| Compound | Method | Remark | Lowest-barrier direction's hop activation energy [eV] |
|---|---|---|---|
| a single Pt adatom on Mo(110) under 1.5% of biaxial tension | RPBE | not checked against measurements | 0.489 |